Computed values

compound & symmetry & system & method & remark & formation energy [eV/atom] & expt. \\
\hline
rhombohedral LiNbO$_3$ & No. 161 & - & WC & doubtful: it includes the strain energy of another functional's geometry & -2.7 & formation enthalpy -1338 kJ/mol \\
rhombohedral ordered Ge$_{1.5}$Si$_{1.5}$N$_4$ & No. 146 & - & revPBE+D3(BJ) & doubtful: it includes the strain energy of another functional's geometry & -0.6 & - \\
monoclinic ordered InGa$_{0.5}$Al$_{0.5}$O$_3$ & No. 8 & - & WC & doubtful: it includes the strain energy of another functional's geometry & -1.9 & - \\
B2 W$_{0.5}$Mo$_{0.5}$ & - & - & PBEsol & - & 0.0 & - \\
hexagonal Rb$_3$Bi & - & - & PBEsol & - & -0.3 & - \\
C15b HfNi$_5$ & - & - & r2SCAN+rVV10 & - & -0.3 & - \\
cubic ThNi$_2$ & No. 227 & - & LDA & - & -0.4 & - \\
tetragonal Mo$_5$MnRu$_{10}$B$_4$ & No. 83 & - & PBE & - & -0.2 & - \\
monoclinic ordered Mg$_{0.2}$Cd$_{0.8}$S$_{0.6}$Se$_{0.4}$ & No. 8 & - & PBE & - & -0.6 & - \\
cubic TiRh$_3$ & No. 221 & - & MACE-MPA-0 (machine-learned potential) & - & -0.6 & - \\
tetragonal BaFe$_2$PSb & No. 107 & - & PBEsol & - & -0.6 & - \\
AgWO3 & Pm-3m & - & PBE & - & -1.5 & - \\
ZrSiC2 & P3m1 & - & PET-OMat-S (machine-learned potential) & - & 0.0 & - \\
orthorhombic TiWSi$_4$ & No. 22 & - & PBE & doubtful: it includes the strain energy of another functional's geometry & -0.4 & - \\
trigonal ordered InSe$_{0.75}$S$_{0.25}$ & No. 156 & - & PBE+rVV10L & doubtful: it includes the strain energy of another functional's geometry & -0.5 & - \\
trigonal Rb$_3$BiSbCl$_9$ & No. 156 & - & PBE & - & -1.4 & - \\
orthorhombic PbSnO$_3$ & No. 38 & - & optB88-vdW & - & -1.6 & - \\
BiRuO3 & R3c & - & r2SCAN & - & -1.1 & - \\
Sc2YN3 & P-3m1 & - & PET-OMat-S (machine-learned potential) & - & -1.9 & - \\
CdGeTi2O6 & R3 & - & PBE & - & -2.2 & - \\
ReW$_3$S$_2$Se$_6$ & P3m1, #156 & - & PBE+D3(BJ) & - & -0.5 & - \\
tetragonal ordered Li$_{0.5}$Na$_{0.5}$O & No. 123 & - & LDA & doubtful: it includes the strain energy of another functional's geometry & -0.8 & - \\
GeHfO4 & P21/c & - & PBE & - & -2.5 & - \\
tetragonal Ca$_4$SnAs & No. 107 & - & MACE-MPA-0 (machine-learned potential) & - & -0.7 & - \\
cubic CSiO$_4$ & No. 216 & - & MACE-MPA-0+D3(BJ) (machine-learned potential) & - & -1.8 & - \\
pyrite-type ZnSe$_2$ & - & - & PET-MAD-S 1.6 (machine-learned potential) & doubtful: it includes the strain energy of another functional's geometry & -0.4 & - \\
Mg3Sn5O8 & P4mm & - & PBEsol+D3 & doubtful: it includes the strain energy of another functional's geometry & -1.8 & - \\
tetragonal Nb$_2$S$_5$ & No. 139 & - & RPBE & doubtful: it includes the strain energy of another functional's geometry & -0.5 & - \\
hexagonal ordered W$_{0.5}$Mo$_{0.5}$SSe & No. 187 & - & rev-vdW-DF2 & - & -0.8 & - \\
hexagonal K$_3$Cl$_2$Br & No. 187 & ordered P-6m2 structure with 19% unlike-atom pairs & LAK & doubtful: it includes the strain energy of another functional's geometry & -2.2 & - \\
trigonal NbTa$_5$C$_6$ & No. 164 & - & PBEsol & - & -0.7 & - \\
orthorhombic HfNbVMoO$_8$ & No. 47 & - & r2SCAN & doubtful: it includes the strain energy of another functional's geometry & -2.8 & - \\